First-principles data

According to LDA, hexagonal ZnPbSSe (P6_3mc) (at a pressure of 1 GPa) has a volume of 24 Å3/atom.